At the LDA level, a substitutional nickel impurity at the phosphorus site (site 2 of 2) in cadmium diphosphide (Pna2_1, No. 33) (1 out of 16) (remark: doubtful) shows a net magnetic moment of the simulation cell (spin only) of 0.158 μB and a largest atomic spin magnetic moment of 0.051 μB.
According to vdW-DF-cx, a substitutional fluorine impurity at the oxygen site (next to 1 Ni and 3 Sc) in CaSc4NiO8 (R3m, No. 160) (1 out of 16) has a net magnetic moment of the simulation cell (spin only) of 3 μB and a largest atomic spin magnetic moment of 1.501 μB.
At the LAK level, a substitutional niobium impurity at the lutetium site in M-type lutetium tantalate (C2/c, No. 15) (1 out of 4) shows a net magnetic moment of the simulation cell (spin only) of 2 μB and a largest atomic spin magnetic moment of 1.506 μB.
According to LDA, a neutral interstitial hydrogen atom in CaSb2O4 (C2/m, No. 12) (supercell of 28 atoms) (remark: doubtful) has a net magnetic moment of the simulation cell (spin only) of 0.333 μB and a largest atomic spin magnetic moment of 0.051 μB.
According to r²SCAN, a neutral silver-on-nickel antisite defect in AgNi2GaF8 (Cmmm, No. 65) (supercell of 24 atoms) (remark: doubtful: the moment doesn't fit the electron count, so bands are partly filled on this k-mesh) has a net magnetic moment of the simulation cell (spin only) of 6.117 μB and a largest atomic spin magnetic moment of 1.773 μB.
At the TM level, a substitutional gold impurity at the calcium site in rocksalt calcium oxide (Fm-3m, No. 225) (1 out of 16) shows a net magnetic moment of the simulation cell (spin only) of 1 μB and a largest atomic spin magnetic moment of 0.385 μB.
At the PBEsol level, Cl substituting for O (site 2 of 4) in TeSO4 (Cc) (1 in 16) shows a net magnetic moment of the simulation cell (spin only) of 1 μB and a largest atomic spin magnetic moment of 0.177 μB.
At the r²SCAN level, a neutral Sc-on-Mo antisite in Sc2MoO6 (P42/mnm) (36-atom cell) shows a net magnetic moment of the simulation cell (spin only) of 2.943 μB and a largest atomic spin magnetic moment of 0.497 μB.